Calculated properties

[PET-OMat-S (machine-learned potential)] NaInSTe (I2₁2₁2₁, #24) (remark: doubtful: it relaxed to a cell whose proportions differ from the given one's by over 8%): bulk elastic modulus = 22 GPa
[DFT-PBEsol] InGa2P3 (P3m1): bulk elastic modulus = 77 GPa